Q: What does PBEsol ΔSCF on r²SCAN+rVV10 geometries give for a C atom (bonded to H, 2 C and Ru, and to Ru of the surface) of intact adsorbed RuCp2 on Ru(0001)-p(2×2)-O (θ = 1/4, hcp sites) (0.99 nm⁻² coverage) (remark: its lab check passed, but had no case like this)?
A: The Fermi-referenced C 1s XPS binding energy calibrated to a single measured peak is 284.62 eV.

Task: estimate the PBE0-D3(BJ) result for the gas-phase reaction Zr(OtBu)4 + HF → ZrF(OtBu)3 + tBuOH (remark: not checked against measurements; the saddle lies below the separated products; the reactants first form a complex; the barrier from the reactants' complex may be much higher).
Answer: one-step activation enthalpy at 298 K relative to the separated reactants -47.7 kJ/mol and Eyring activation entropy of one step at 298 K and 1 bar, with separated reactants as reference -182 J/(mol K)

Task: estimate the HSE06+D3(BJ)//r²SCAN+rVV10 result for ruthenium cluster (n = 6) on a bare GaN(10-10) substrate (without surface reaction) (remark: the same calculation in r2SCAN+rVV10 missed its lab check; a larger cell may hold a lower, longer shape; the program warned about an electronic state; the flat form isn't level).
Answer: energy of the heaped or upright form less the flat-lying form 0.56 eV

Q: What does r²SCAN+rVV10 give for an inhibitor layer of butanethiol (bound by BuSH + Cl* → C4H9S* + HCl) on Cl/Si(100)-(2×1) at one Cl per dimer atom (supercell area of 1.18 nm²) (remark: this method missed its lab check on layers' densities and losses; the full layer is unfavourable at 200 °C and 100 Pa; this layer may not form)?
A: The differential adsorption reaction energy per molecule, 5.9 → 6.8 molecules/nm² (negative = exothermic) is 0.16 eV.

Q: What does r²SCAN-D4//ωB97X-D3(BJ) give for gaseous RhCp(NCMe) (name: (acetonitrile)(cyclopentadienyl)rhodium) (remark: the singlet is spin-contaminated, so the true gap is probably about twice this)?
A: The Eel(S = 0) − Eel(S = 1) is 0.19 eV.

Task: estimate the HSE06+D3(BJ)//r²SCAN+rVV10 result for gold cluster (n = 6) on a bare MgO(100) substrate (lowest-energy structure found, unreacted with the surface) (remark: the same calculation in r2SCAN+rVV10 missed its lab check; a larger cell may hold a lower, longer shape; the flat form isn't level).
Answer: binding energy per atom relative to isolated adatoms (positive = bound) 1.23 eV, energy released per atom on forming the adsorbed cluster from free gas-phase atoms (positive if exothermic) 2.38 eV and fragmentation energy into adsorbed clusters of 4 and 2 atoms 1.28 eV

Q: What does binary-encounter-Bethe (BEB) theory on Hartree-Fock orbitals with an ωB97M-V threshold give for gaseous SiF2(OiPr) (name: difluoro(isopropoxo)silicon) (remark: not checked against measurements)?
A: The peak electron-impact TICS is 12.8 Å² and the position of the maximum in the electron ionisation cross-section is 90 eV.

Q: What does PW6B95-D3(BJ)//ωB97X-D3(BJ) (ωB97X-V for some structures) give for the reactant complex of the gas-phase oxidative addition Ru(PhEt) + HCl → RuH(PhEt)Cl (triplet; PhEt: ethylbenzene) (remark: not checked against measurements)?
A: The enthalpy change from the free reactants at 298 K is -42.7 kJ/mol.

Task: estimate the rev-vdW-DF2 result for the band of the Si-N stretch of NH bonded to Hf and Si (mixed with the motion of the slab's own bonds; one mode per cell) at the reacting site after the step N-H* + HfCl4 → N-HfCl3* + HCl on α-cristobalite SiO2(101) with 4.9 NH2 per nm² (1.6 nm² cell) (remark: such values missed their lab check in r2SCAN+rVV10; one of several forms of this termination; the product may have lower forms).
Answer: wave number (harmonic) 915 cm⁻¹

Q: What does HSE06 on r²SCAN geometries give for a Ga atom (bonded to 5 O; 3.12 Å from the defect) at interstitial H (charge -1; as a hydroxyl; nearest metals Ga at 2.5 Å, Ga at 2.5 Å, Ga at 2.5 Å, In at 2.5 Å and Ga at 3.1 Å) in amorphous indium gallium oxide with an atomic In:Ga ratio of 1:1 (remark: such values missed their lab check; a learned potential made the glass; metals trap two of the electrons, and in HSE06 such forms are almost never as stable as charge +1; includes a lasting rearrangement of the glass)?
A: The ⁷¹Ga quadrupolar coupling constant C_Q is -13.9 MHz.

Q: What does ωB97M-V/C-PCM//B3LYP-D4 give for the aqueous cleavage of the Si-O bond of Si(CH3)(OH)2-OSi(OH)3 (a cluster model of a low-k organosilicate) by H3PO4 (3 further explicit waters, etchant at 1 mol/L, associative path) (remark: this method missed its lab check; the change with temperature is unreliable)?
A: The log10 k (Eyring, per bond, k in s⁻¹, 80 °C, 1 M etchant) is -2.2 and the log10 k (Eyring, per bond, k in s⁻¹, 160 °C, 1 M etchant) is -1.6.

Q: What does harmonic transition-state theory on rev-vdW-DF2 give for the splitting of surface-bound CoCl into adsorbed cobalt and chlorine atoms on Si-terminated CoSi2(111) (remark: this method missed its lab check on barriers)?
A: The log10 of the rate constant of the forward reaction in s⁻¹ at 200 °C is 8.1, the log10 of the rate constant of the forward reaction in s⁻¹ at 300 °C is 8.9, the log10 of the rate constant of the forward reaction in s⁻¹ at 400 °C is 9.5 and the lg(k_rev/s⁻¹) at 300 °C, site-normalised, unit coverages is 9.0.

Task: estimate the ωB97M-V/SMD//B3LYP-D4 with 12 explicit outer waters result for the aqueous equilibrium [Ti(OH)4(H2O)2] + C2H4O2 ⇌ [Ti(C2H3O2)(OH)3(H2O)] + 2 H2O (ligand, in any protonation state: acetate) (remark: not checked against measurements, and ωB97M-V/SMD's mean absolute error on binding constants is 1.8 log units).
Answer: log K at 25 °C 6.0 and standard Gibbs free energy of reaction at 25 °C -34.5 kJ/mol

Task: estimate the HSE06 hybrid DFT result for a fluorine interstitial defect paired with a boron substitutional on carbon in 4H-SiC (4H polytype, charge +1, spin 1/2, on the quasi-cubic site of C, about Cs symmetry, nucleus: Si with 3 C at 1.84 to 1.87 Å and 1 B at 2.08 Å, 2.08 Å from the atom with the most spin) (remark: the isotropic part lacks core polarization).
Answer: smallest-magnitude principal value of the ²⁹Si hyperfine tensor -1.67 MHz, median-magnitude eigenvalue of A(²⁹Si) -3.03 MHz and silicon-29 hyperfine interaction along the principal axis of strongest coupling -91.9 MHz

Task: estimate the HSE06 on r²SCAN geometries result for an In atom (bonded to 5 O; 2.48 Å from the defect) at an O vacancy holding one H (charge +1; as H on metal; the missing O was bonded to 1 In and 2 Ga; nearest metals Ga at 1.8 Å, Ga at 2.0 Å, In at 2.5 Å, In at 3.2 Å and Zn at 3.2 Å) in non-crystalline InGaZnO4 formed by cooling at 270 kelvin per picosecond (remark: such values missed their lab check, which had only other elements; a learned potential made the glass; includes a lasting rearrangement of the glass).
Answer: ¹¹⁵In C_Q -340 MHz

Task: estimate the HSE06 on r²SCAN+rVV10 geometries result for rock salt Al0.67Sc0.33N with Mg on 8.33% of the cation sites and Ti on 8.33% of the cation sites (stress-free, one quasi-random Al24Sc16Ti4Mg4N48 cell) (remark: the same calculation in r2SCAN+rVV10 missed its lab check).
Answer: ΔE relative to wurtzite 18.0 meV per formula unit

Q: What does harmonic transition-state theory on rev-vdW-DF2 give for the surface reaction SiIN(CH3)2_ads → N(CH3)2_ads + SiI_ads on C54 TiSi2(111), Si termination (remark: this method missed its lab check on barriers)?
A: The log10 of the rate constant of the forward reaction in s⁻¹ at 200 °C is 7.4, the log10 of the rate constant of the forward reaction in s⁻¹ at 300 °C is 8.3 and the log10 of the rate constant of the forward reaction in s⁻¹ at 400 °C is 9.0.

Task: estimate the r²SCAN+rVV10 result for a free-standing β-Ga2O3 (-201) slab (C2/m phase) with 6 cation layers (hkl for a 12.2 × 3.0 × 5.8 Å cell, 2×1 in-plane cell, +2 NH3 per face per 45 Å²) (remark: not checked against measurements; sensitive to the arrangement of H; the k-mesh can miss a band edge).
Answer: ionisation energy I (mean of top and bottom faces) 4.52 eV, mean of the top- and bottom-surface EAs 1.44 eV and computed band gap (counting any surface states) 3.09 eV

Q: What does r²SCAN with a full core hole give for an O atom (neighbours In at 2.04 Å (which has 5 O), In at 2.07 Å (5 O), In at 2.08 Å (5 O)) in a-InGaZnO (In:Ga:Zn = 3:1:2) (non-defective cell, melt-quench realization 3, spectrum broadened by 1 eV, photon energies calibrated using the experimental ZnO peak) (remark: such values missed their lab check; a learned potential made the glass)?
A: The O K-edge absorption onset at a cross section of 0.25 Mb is 531.50 eV, the center of gravity of the O K-edge absorption from 528 to 548 eV is 538.51 eV, the location of the 1st of 3 maxima in the O K-edge absorption cross-section is 533.2 eV, the absorption peak position E_peak at the O K edge (peak 2 of 3) is 535.5 eV and the O K-edge XAS peak energy E_peak (3rd of 3) is 546.8 eV.

Q: What does RPBE on rescaled rev-vdW-DF2 geometries give for a single P-for-Ru substitution 2.1 Å under the mixed Al–Ru termination of RuAl(110) (remark: the same calculation in rev-vdW-DF2 missed its lab check on pure metals)?
A: The reaction energy of P-for-Ru substitution by PH3 gas, with 3/2 H2(g) and solid Ru as by-products is 0.46 eV and the ΔE_seg (this site minus the equivalent site at 4.2 Å depth) is -0.70 eV.

Task: estimate the r²SCAN+rVV10 result for the etch step (*Ge)2GeF2 + H(g) → (*Ge)GeHF2 + *Ge• (H• breaking the Ge-Ge back bond; once the site has reacted with 1 F2) on Si0.5Ge0.5(100)-2×1 capped with one F per dimer atom (cell area 1.22 nm²) (remark: this method missed its lab check on barriers; no saddle was found; one random arrangement of the alloy; semilocal DFT tends to lower or remove radicals' barriers).
Answer: activation energy referenced to the starting configuration of the path 0.00 eV

Q: What does PBEsol + transition-state theory with r²SCAN vibrations give for a missing aluminum atom in Al3Ti (No. 139) (D0₂₂ phase) (remark: the same calculation in r2SCAN missed its lab check on diffusion in compounds)?
A: The log10 of the defect diffusion coefficient along the c axis in cm²/s at 300 °C is -11.9.

Task: estimate the PBEsol ΔSCF on r²SCAN+rVV10 geometries result for an Al atom (bonded to Cl) of gaseous aluminium monochloride (AlCl) (molecule in vacuo) (remark: its lab check passed, but lacked some of these elements; its calibration, in a metal, may not carry over).
Answer: aluminum 2p3/2 ionisation energy referred to the vacuum level and calibrated against one measured line 81.95 eV

Q: What does HSE06 on r²SCAN+rVV10 geometries give for a free-standing (-101) film of 6 cation layers cut from monoclinic (P21/c) ZrO2 (bare) (remark: not checked against measurements)?
A: The surface formation energy (mean of both faces) is 1.31 J/m^2, the total energy relative to the bulk m-phase (P21/c) is 482.7 meV per cation and the absolute vacuum-level difference between the two surfaces is 0.00 eV.

Task: estimate the RPBE result for the Σ29 (423)[11-2] symmetric tilt grain boundary in CsCl-type NiAl (remark: not checked against measurements).
Answer: work of separation, W_sep 2.50 J/m^2

Task: estimate the HSE06 at r²SCAN's lattice result for P on Si's site next to P on Si's site in beta-Si3N4 (P63/m) (charge -2, C1 symmetry, local vibrational mode: the highest of 4 found about its light atoms, mainly a stretch of N-P) (remark: further local modes may be missing).
Answer: wave number within the harmonic approximation 1303 cm⁻¹

Q: What does B3LYP-D4/C-PCM give for aqueous Ti-O scission with HF2⁻ as the etching species (Ti(OH)2F-OTi(OH)3 cluster for TiO2) (pathway with the entering group first bound to the metal, at 1 M etchant with 3 more explicit waters) (remark: this method missed its lab check; the metal has fewer neighbors than in many solids, so may react far more easily than its film; the metal may hold too few waters; ωB97M-V's barriers on metals are below measured ones; forms with a further bridge, which can be much lower, were left out)?
A: The ΔG at 25 °C from the lower to the upper of the two points defining the ωB97M-V barrier is 55.0 kJ/mol.

Task: estimate the r²SCAN+rVV10 result for a free-standing (001) film of 6 cation layers cut from monoclinic (P21/c) Hf0.5Zr0.5O2 (Hf and Zr in alternate planes, with 2 HCl taken up on each face per 27 Å² cell) (remark: not checked against measurements; sensitive to the arrangement of H).
Answer: CN_eff (cation layer 1 from the higher-E_vac side) 6.7, CN_eff (cation layer 2 from the higher-E_vac side) 6.6, CN_eff (cation layer 3 from the higher-E_vac side) 6.7, CN_eff (cation layer 4 from the higher-E_vac side) 6.7, CN_eff (cation layer 5 from the higher-E_vac side) 6.6 and CN_eff (cation layer 6 from the higher-E_vac side) 6.6

Task: estimate the HSE06 (relaxed in HSE06) result for F_O in amorphous In-Zn oxide (In:Zn = 1:2) (remark: a learned potential made the glass; not checked against measurements; some sites trap no further electrons; some of its traps are shallow in r2SCAN, and may ionise in a larger cell).
Answer: std. dev. of the charge-state transition level ε(+1/-1) over sites 0.42 eV

Q: What does rev-vdW-DF2 give for the band of the wag of NH2 bonded to Al (3 modes per cell) at the reacting site after the step N-H* + MoO2Cl2 → N-MoO2Cl* + HCl on AlN(10-10) surface with each top-layer Al capped by one NH2 and each top-layer N by one H (simulation cell of 0.9 nm²) (remark: not checked against measurements; the product may have lower forms; less sure, as it couples to atoms that were held)?
A: The IIR per cell (E ⊥ surface) is 11 km/mol.

Task: estimate the ωB97M-V with measured sublimation enthalpies and rev-vdW-DF2's formation energy of the solid result for the reaction Ni(iPr-dad)2(g) + 2/3 Si3H8(g) → NiSi2(s) + iPr-dad(g) + CH3CHCH2(g) + CH2CCH2(g) + 2 HCN(g) + 14/3 H2(g) (iPr-dad: 1,4-diisopropyl-1,4-diazabutadiene) (remark: this method missed its lab check).
Answer: 298 K reaction enthalpy 3.40 eV

Q: What does r²SCAN + transition-state theory with a kT/h prefactor give for a near-interface Si dangling bond backed by three Si, HfSiO4 on Si(001) (0.5 Å into the Si from interface 2, the lower (001) face of Si against HfSiO4, total charge 0, reaction: Si• + H2 → Si-H + H) (remark: one path at one site in one model; the released atom ends up bonded, not free; an end point may not be fully relaxed; more than one step, with one saddle converged; the same calculation in HSE06 missed its lab check)?
A: The base-10 logarithm of the zero-point-corrected forward rate in s⁻¹ at 125 °C is 1.7 and the base-10 logarithm of the zero-point-corrected forward rate in s⁻¹ at 400 °C is 6.5.